First-principles data

r2SCAN on HSE06 geometries gives a manganese dopant on a gallium site adjacent to a beryllium interstitial in wurtzite GaN in P6_3mc (charge +1, spin 5/2, about Cs symmetry) an integrated spin density summed over all Be sites of 0.03 electrons, an integrated spin density summed over all Ga sites of 0.13 electrons, an integrated spin density summed over all Mn sites of 4.42 electrons and an integrated spin density summed over all N sites of 0.42 electrons.